First-principles data

When layered hexagonal (held flat) AlN with In on 12.5% of the cation sites and Y on 12.5% of the cation sites (stress-free, one quasi-random Al36In6Y6N48 cell) is calculated with HSE06 on r²SCAN+rVV10 geometries (remark: not checked against measurements), the valence-band-edge shift from the wurtzite phase, referenced to the anions is 0.98 eV and the lowest unoccupied level relative to that of the wurtzite phase, aligned at the anions is 0.20 eV.
When Ti-substituted Zn0.67Mg0.33O in the rocksalt structure (cation-site occupancy: 4.17% Ti, 4.17% compensating vacancies) (cell and ions relaxed to zero stress, single Zn28Mg16Ti2O48 SQS cell) is calculated with HSE06 on r²SCAN+rVV10 geometries (remark: not checked against measurements), the valence-band-edge shift from the wurtzite phase, referenced to the anions is 0.18 eV and the lowest unoccupied level relative to that of the wurtzite phase, aligned at the anions is 0.56 eV.
We ran HSE06 on r²SCAN+rVV10 geometries on rock salt AlN with C on 4.17% of the anion sites and O on 4.17% of the anion sites (fully relaxed Al48C2N44O2 supercell) (remark: not checked against measurements) and found that its valence-band-edge shift from the wurtzite phase, referenced to the anions is 0.44 eV and its lowest unoccupied level relative to that of the wurtzite phase, aligned at the anions is 1.34 eV.
We ran HSE06 on r²SCAN+rVV10 geometries on zb-BeO:Zn with Zn on 25% of cation sites (cell and ions relaxed to zero stress, single Be36Zn12O48 SQS cell) (remark: not checked against measurements) and found that its valence-band-edge shift from the wurtzite phase, referenced to the anions is 0.00 eV and its lowest unoccupied level relative to that of the wurtzite phase, aligned at the anions is -0.20 eV.
We ran HSE06 on r²SCAN+rVV10 geometries on layered hexagonal phase of GaN containing beryllium at 4.17% and tin at 4.17% of the cation sites, constrained to stay flat (cell and ions relaxed to zero stress, single Ga44Be2Sn2N48 SQS cell) (remark: not checked against measurements) and found that its valence-band-edge shift from the wurtzite phase, referenced to the anions is 0.47 eV and its lowest unoccupied level relative to that of the wurtzite phase, aligned at the anions is 0.01 eV.
When planar-constrained hexagonal h-BeO with 33.3% of the cations replaced by Zn (cell and ions relaxed to zero stress, single Be32Zn16O48 SQS cell) is calculated with HSE06 on r²SCAN+rVV10 geometries (remark: not checked against measurements), the valence-band-edge shift from the wurtzite phase, referenced to the anions is 0.27 eV and the lowest unoccupied level relative to that of the wurtzite phase, aligned at the anions is -0.26 eV.
When cubic zinc-blende GaN with 4.17% of the cations substituted by Sr and 4.17% by Si (cell and ions relaxed to zero stress, single Ga44Sr2Si2N48 SQS cell) is calculated with HSE06 on r²SCAN+rVV10 geometries (remark: not checked against measurements), the valence-band-edge shift from the wurtzite phase, referenced to the anions is 0.49 eV and the lowest unoccupied level relative to that of the wurtzite phase, aligned at the anions is -0.17 eV.
When layered hexagonal (held flat) GaN with Be on 16.7% of the cation sites and Si on 16.7% of the cation sites (stress-free, one quasi-random Ga32Be8Si8N48 cell) is calculated with HSE06 on r²SCAN+rVV10 geometries (remark: not checked against measurements), the valence-band-edge shift from the wurtzite phase, referenced to the anions is 0.45 eV and the lowest unoccupied level relative to that of the wurtzite phase, aligned at the anions is -0.17 eV.
We ran HSE06 on r²SCAN+rVV10 geometries on zb-BeO:Mg with Mg on 41.7% of cation sites (cell and ions relaxed to zero stress, single Be28Mg20O48 SQS cell) (remark: not checked against measurements) and found that its valence-band-edge shift from the wurtzite phase, referenced to the anions is -0.22 eV and its lowest unoccupied level relative to that of the wurtzite phase, aligned at the anions is -0.14 eV.
We ran HSE06 on r²SCAN+rVV10 geometries on zinc blende Al0.67Sc0.33N with Si on 8.33% of the cation sites and C on 8.33% of the anion sites (stress-free, one quasi-random Al28Sc16Si4C4N44 cell) (remark: not checked against measurements) and found that its valence-band-edge shift from the wurtzite phase, referenced to the anions is -0.05 eV and its lowest unoccupied level relative to that of the wurtzite phase, aligned at the anions is -0.47 eV.
When Hf/C co-substituted B1-Al0.67Sc0.33N (Hf on 2.08% of cation sites, C on 2.08% of anion sites) (cell and ions relaxed to zero stress, single Al31Sc16HfCN47 SQS cell) is calculated with HSE06 on r²SCAN+rVV10 geometries (remark: not checked against measurements), the valence-band-edge shift from the wurtzite phase, referenced to the anions is 0.68 eV and the lowest unoccupied level relative to that of the wurtzite phase, aligned at the anions is -1.03 eV.
We ran HSE06 on r²SCAN+rVV10 geometries on layered hexagonal (held flat) AlN with Mg on 12.5% of the cation sites and Zr on 12.5% of the cation sites, with the dopants confined to every second basal plane (fully relaxed Al36Mg6Zr6N48 supercell) (remark: not checked against measurements) and found that its valence-band-edge shift from the wurtzite phase, referenced to the anions is 0.49 eV and its lowest unoccupied level relative to that of the wurtzite phase, aligned at the anions is -0.63 eV.
When layered hexagonal phase of GaN containing zinc at 4.17% and germanium at 4.17% of the cation sites, constrained to stay flat (cell and ions relaxed to zero stress, single Ga44Zn2Ge2N48 SQS cell) is calculated with HSE06 on r²SCAN+rVV10 geometries (remark: not checked against measurements), the valence-band-edge shift from the wurtzite phase, referenced to the anions is 0.35 eV and the lowest unoccupied level relative to that of the wurtzite phase, aligned at the anions is -0.05 eV.
We ran HSE06 on r²SCAN+rVV10 geometries on cubic zinc-blende ZnO with 4.17% of the cations substituted by Li and 4.17% by B (cell and ions relaxed to zero stress, single Zn44Li2B2O48 SQS cell) (remark: not checked against measurements) and found that its valence-band-edge shift from the wurtzite phase, referenced to the anions is 0.04 eV and its lowest unoccupied level relative to that of the wurtzite phase, aligned at the anions is -0.11 eV.
We ran HSE06 on r²SCAN+rVV10 geometries on Mg/Ge co-doped rocksalt GaN with 8.33% Mg and 8.33% Ge on the cation sites (cell and ions relaxed to zero stress, single Ga40Mg4Ge4N48 SQS cell) (remark: not checked against measurements) and found that its valence-band-edge shift from the wurtzite phase, referenced to the anions is -0.04 eV and its lowest unoccupied level relative to that of the wurtzite phase, aligned at the anions is -0.87 eV.
When Li/In co-doped rocksalt ZnO with 25% Li and 25% In on the cation sites (cell and ions relaxed to zero stress, single Zn24Li12In12O48 SQS cell) is calculated with HSE06 on r²SCAN+rVV10 geometries (remark: not checked against measurements), the valence-band-edge shift from the wurtzite phase, referenced to the anions is -0.34 eV and the lowest unoccupied level relative to that of the wurtzite phase, aligned at the anions is 0.62 eV.